Calculated properties

According to r²SCAN, wurtzite ZnO doped with 33.3% Be on the cation sites (no applied stress, one SQS realization with cell contents Zn₃₂Be₁₆O₄₈) (remark: the same calculation in HSE06 missed its lab check) has a calculated band gap (counting any defect levels) of 2.4 eV. At the PBEsol level, rutile-type TiO₂ with 1 Mg on the Ti sublattice and 2 F on the O sublattice per 8-formula-unit cell (minimum-energy configuration among those examined, no residual stress, sp. gr. C2/m) (remark: not checked against measurements) shows a calculated band gap of 2.1 eV. At the HSE06 on r2SCAN+rVV10 geometries level, layered hexagonal (held flat) AlN with Gd on 16.7% of the cation sites (clamped to the wurtzite phase's (0001) plane at +2% biaxial strain, one quasi-random Al40Gd8N48 cell) (remark: this method missed its lab check; 4f levels left out) shows a calculated band gap (counting any defect levels) of 2.9 eV. At the HSE06 on r2SCAN+rVV10 geometries level, cobalt-doped HfO₂, antipolar orthorhombic phase (Pbca), 6.25% of cation sites doped, 3.12% of oxygen sites vacant as compensation (no applied stress, one SQS realization with cell contents Hf₃₀Co₂O₆₂) (remark: not checked against measurements) shows a calculated band gap (counting any defect levels) of 4.3 eV.